Simulation summary

CH$_3$NCH$_2$CH(CH$_3$)O* → CH$_3$CHCH$_2$NCH$_3$* + O*, Al/Cu-terminated θ-CuAl$_2$(101) by RPBE//rev-vdW-DF2 -> activation barrier from the adsorbed reactant 1.14 eV
elementary step BH$_3$* + * → BH$_2$* + H* on Rh(100) by optB88-vdW//rev-vdW-DF2 (remark: the same calculation in rev-vdW-DF2 missed its lab check) -> activation barrier from the adsorbed reactant 0.06 eV, energy of the transition state relative to the gas-phase reactant -2.49 eV
MoF$_6$(ads) → MoF$_5$(ads) + F(ads) on Si-terminated tetragonal MoSi$_2$(112), CH$_3$-precovered at 6.5 nm⁻², slab cell with a surface area of 1.24 nm² by RPBE//rev-vdW-DF2 (remark: the surface itself rearranges; the layer rearranges into a higher form than its reference, and a lower one may exist; the layer has a lower arrangement that the search missed; the saddle has no imaginary mode on a rigid slab; may include a further rebuilding of the surface; the saddle is mainly another motion than the bond's breaking; the reactant is unbound in this method, so this means little) -> activation barrier from the adsorbed reactant 0.53 eV
reaction Mo(CH2CHCH2)Cp(CO)2* → Mo(CH2CHCH2)(CO)2* + (Cp)* on Mo(110) precovered with 9.1 NH per nm², slab cell with a surface area of 1.75 nm² by rev-vdW-DF2 (remark: this method missed its lab check on clean surfaces' barriers; the layer has a lower arrangement that the search missed; the layer rearranges into a higher form than its reference, and a lower one may exist; a lower path may have been missed; DFT didn't follow the whole path) -> activation barrier from the adsorbed reactant 2.87 eV, energy of the transition state relative to the gas-phase reactant -0.17 eV
the reaction Ir(CH2CHCH2)* → Ir* + CH2CHCH2* on Ir(100) by r2SCAN+rVV10//rev-vdW-DF2 (remark: the same calculation in rev-vdW-DF2 missed its lab check; an earlier saddle may be higher) -> activation barrier from the adsorbed reactant 0.46 eV
the reaction Ru(acac)2(CO)2* → Ru(acac)2(CO)* + CO* on Ru(0001) precovered with 5.7 CO per nm², 1.59 nm² cell, acac: acetylacetonate by RPBE//rev-vdW-DF2 (remark: the reactant is unbound in this method, so this means little) -> activation barrier from the adsorbed reactant 0.34 eV
elementary step Co(CO)$_3$(NO)* → Co(CO)$_3$* + NO* over the Si termination of CoSi$_2$(111) in the presence of preadsorbed cobalt (5.4 atoms/nm²), slab cell with a surface area of 1.12 nm² by RPBE//rev-vdW-DF2 (remark: an adsorbed state may be short-lived; it may split as it lands) -> activation barrier from the adsorbed reactant 0.54 eV
Co(CO)$_3$(NO)* dissociation to Co(CO)$_3$* and NO* on Al–Co-terminated CoAl(110) with an adlayer of 14.3 Al atoms nm⁻², slab cell with a surface area of 0.91 nm² by r2SCAN+rVV10//rev-vdW-DF2 (remark: the same calculation in rev-vdW-DF2 missed its lab check on clean surfaces' barriers; the surface itself rearranges; the layer rearranges into a lower form than its reference; an adsorbed state may be short-lived; only an estimate, as no saddle converged; the slab's lower magnetic state isn't used) -> activation barrier from the adsorbed reactant 0.43 eV
the reaction CCHCC* → CCHC* + C* on Si-terminated HfSi(210) (axes b < c < a) by optB88-vdW//rev-vdW-DF2 (remark: the same calculation in rev-vdW-DF2 missed its lab check) -> activation barrier from the adsorbed reactant 1.26 eV
transfer of one hydrogen atom from Ni(CH$_2$CHCH$_2$)$_2$* to the surface, leaving Ni(CH$_2$CHCH$_2$)(CH$_2$CHCH)*, on Cl-modified NiSi(111) (Ni/Si-terminated, 5.2 preadsorbed Cl/nm²), slab cell with a surface area of 1.16 nm² by optB88-vdW//rev-vdW-DF2 (remark: the same calculation in rev-vdW-DF2 missed its lab check on clean surfaces' barriers; the layer rearranges into a higher form than its reference, and a lower one may exist; the barrier may be too high, as the path starts above the reactants' lowest state; the search may have missed a lower arrangement of the layer) -> activation barrier from the adsorbed reactant 1.27 eV
reaction TiCpCl* → Ti(Cp)* + Cl* on Si/Ti-terminated C54-TiSi2(131) (axes a < b < c) by optB88-vdW//rev-vdW-DF2 (remark: the same calculation in rev-vdW-DF2 missed its lab check) -> activation barrier from the adsorbed reactant 1.10 eV
the reaction CH3C(CH2)NCHCHN* → CH2C(CH2)NCHCHN* + H* on Al-terminated NiAl(100) by r2SCAN+rVV10//rev-vdW-DF2 (remark: the same calculation in rev-vdW-DF2 missed its lab check) -> activation barrier from the adsorbed reactant 1.09 eV
reaction Ru(CH3NC(CH3)NCH2)(Me-amd)(CO)2* → Ru(Me-amd)(CO)2* + CH3NC(CH3)NCH2* on Al/Ru-terminated RuAl(110), Me-amd: N,N'-dimethylacetamidinate by RPBE//rev-vdW-DF2 (remark: the barrier may be far too high, as the path may not begin at the reactant's lowest pose) -> activation barrier from the adsorbed reactant 0.88 eV
CCHCHCC(ads) → CHCHC(ads) + C2(ads) on mixed-terminated (Si/Ti) Ti$_5$Si$_3$(0001) by rev-vdW-DF2 (remark: this method missed its lab check; the program warned about an electronic state) -> activation barrier from the adsorbed reactant 1.01 eV